First-principles data

Q: What does r²SCAN+rVV10 give for a shorted capacitor of polar (Pca21) HfO2 (001) between N-ended TiN(111) electrodes (8 cation planes thick, rock-salt TiN strained to fit the film, abrupt single-domain model, polarization counted from cubic fluorite, at the interface that the polarization points toward) (remark: not checked against measurements; an electrode reconstructed; the film reconstructed here)?
A: The distance from the film's outermost cations to the electrode's first plane is 2.12 Å, the buckling of the electrode's first plane is 0.16 Å, the Bader charge of the nearer half of the electrode is -3.46 e/nm², the mean Bader charge of the film's outermost O is -1.25 e and the greatest height of the film's O beyond its outermost cations is 0.51 Å.